DFT results

compound	symmetry	system	method	remark	formation energy [eV]
Pb4Cd3SnSe8 (lead cadmium tin selenide)	Pm	neutral Sn self-interstitial (Sn_i), 32-atom supercell, elemental reference states	HSE06	doubtful: it includes the strain energy of another functional's geometry	2.2